| Formula | Symmetry | Case | Theory | Defect's acceptor level, above the valence-band top [eV] | Defect's deepest level, from the nearer band edge [eV] |
|---|---|---|---|---|---|
| Ag2Al2SeS3 | C2, no. 5 | Ni_Al | r2SCAN, against HSE06's band edges | 1.23 | 1.23 |